Simulation summary

r2SCAN+rVV10 gives the point defect Zn_In in Al5 In1 P3 Sb3 (space group P3m1, trigonal) (on 1 of 4 sublattice sites) (remark: doubtful: the moment doesn't fit the electron count, so bands are partly filled on this k-mesh) a total magnetization of the cell of 0.552 μB and a largest on-site spin moment of 0.066 μB. r2SCAN gives Cu6 O8 Sc1 (space group Fm-3m, cubic) a DOS within ~0.4 eV of EF of 0.421 states/eV per atom. r2SCAN+D3(BJ)-ATM predicts that the point defect Sb_Te in Ge1 Li2 Mg1 Te4 (space group I-4, tetragonal) (on 1 of 16 sublattice sites) has a total magnetization of the cell of 1 μB and a largest on-site spin moment of 0.334 μB. PET-OMat-S (machine-learned potential) predicts that Cu2 Ni4 Pt1 (space group P-1, triclinic) has a heat of formation of -0.02 eV per atom. PBEsol gives As substituting for Cr in C15 NbCr2 (space group Fd-3m) (1 in 16) a substitution energy E_sub of -1.38 eV. sX-LDA predicts that the (110) rock-salt LiI surface (film thickness 4.2 Å) (remark: doubtful: it includes the strain energy of another functional's geometry) has a surface energy per unit area of 0.19 J/m². HSE06 gives Mn1 Ru1 Sc1 Si2 (space group I-4m2, tetragonal) a DOS within ~0.2 eV of EF of 0.267 states/eV per atom, a spin polarisation in the vicinity of the Fermi level of 14.26 % and a largest on-site spin moment of 3.515 μB. HSE06 predicts that the (010) Ge1 Ir1 Y1 surface (space group Pnma, orthorhombic) (film thickness 6.4 Å) has a computed energy band gap of 0.00 eV. MS0 predicts that the point defect Zr_Hf in Hf1 Mo1 N1 (space group P4/nmm, tetragonal) (doped with 12.5% zirconium) has a DOS within ~0.4 eV of EF of 0.384 states/eV per atom. HSEsol gives a film with its surfaces parallel to the (101) planes of B2 Co2 Gd1 (ca. 10 Å thick, outermost cobalt exchanged for platinum) a computed energy band gap of 0.00 eV. r2SCAN predicts that a neutral Ba vacancy (site 1 of 2) in Ba3CaSn2O9 (space group P-3m1) (30-atom cell) has a DOS within ~0.4 eV of EF of 0.947 states/eV per atom. SOGGA11 gives the point defect O_i⁰ in Cu15 Ni1 (space group P-6m2, hexagonal) (48-atom supercell, Cu-rich conditions) (remark: doubtful: it includes the strain energy of another functional's geometry) a defect formation enthalpy ΔHf of 1.40 eV. r2SCAN+SOC gives the (001) S1 Te1 W1 surface (space group F-43m, cubic) (film thickness 15.2 Å) a DOS within ~0.2 eV of EF of 0.581 states/eV per atom. r2SCAN gives a neutral Cr vacancy (site 2 of 2) in Cr2NbMoN4 (space group P3m1) (32-atom cell) (remark: doubtful) a spin polarisation in the vicinity of the Fermi level of 1.08 % and a largest on-site spin moment of 2.308 μB. r2SCAN predicts that a neutral O interstitial in MgZn2S3 (space group Cmc21) (48-atom cell, from the pure elements) has a defect formation enthalpy ΔHf of -0.65 eV. HSE06 gives the (010) Ir1 P1 Zr2 surface (space group P21/m, monoclinic) (film thickness 3.8 Å) (remark: doubtful: it includes the strain energy of another functional's geometry) a surface energy per unit area of 2.02 J/m². r2SCAN gives a freestanding sheet of Mo1 Re1 Se6 Ta1 an ionisation energy of 5.31 eV. PBEsol gives the (010) Hf2 Pd1 Si2 surface (space group C2/m, monoclinic) (film thickness 7.8 Å) a WF of 4.40 eV. r2SCAN0 predicts that the point defect Ru_Si (site 1 of 3) in HP2-SiS2 (on 1 of 12 sublattice sites) has a computed widest DOS gap near the Fermi level EF of 2.678 eV and a computed HOMO-LUMO gap of 2.678 eV. r2SCAN predicts that Al3 N4 Ti1 (space group I4/mmm, tetragonal) has a DOS within ~0.2 eV of EF of 0.288 states/eV per atom. HSE06 gives a film with its surfaces parallel to the (001) planes of As2 Zr3 (ca. 10 Å thick, outermost zirconium exchanged for hafnium) a DOS within ~0.2 eV of EF of 0.454 states/eV per atom. r2SCAN predicts that a neutral H interstitial in In5GaS8 (space group I-4) (28-atom cell) has a DOS within ~0.4 eV of EF of 0.217 states/eV per atom. AM05 predicts that the point defect Va_Si⁰ in Ge1 Hf1 O8 Si2 (space group Immm, orthorhombic) (periodic cell with 48 atoms) (remark: doubtful: the moment doesn't fit the electron count, so bands are partly filled on this k-mesh) has a total magnetization of the cell of 2.889 μB and a largest on-site spin moment of 0.542 μB. r2SCAN predicts that the (100) Cs1 I3 Yb1 surface (space group Pnma, orthorhombic) (film thickness 8.6 Å) (remark: doubtful) has an ionisation energy of 3.39 eV.